First-principles data

Compound  Symmetry  Case  Theory  Remark  Average DOS within approximately ±0.2 eV of the Fermi level [states/eV per atom]
rock-salt HfC  Fm-3m  (001) surface, 9.3 Å film  PBE+SOC  -  0.170
Ta3Ge4Si2  C2  (001) surface, 6.7 Å film  DFT (LDA)  -  0.881
Ni2GeSi  Pmn21  (100) surface, 5.1 Å film  DFT-PBEsol  -  0.486
WMoN  Imma, #74  (110) face, 7.4 Å slab  DFT-PBEsol  -  0.592
Pd  Fm-3m  (001) surface, 7.8 Å film  PBE+SOC  -  2.032
SnCuO2  P4mm  sheet, 3 layers  r²SCAN+D3(BJ)  doubtful  0.223
SrZn2Sb2  P-3m1, #164  -  DFT-PBEsol  doubtful  0.042
W2MoSi6  I4/mmm  -  optB88-vdW  -  0.086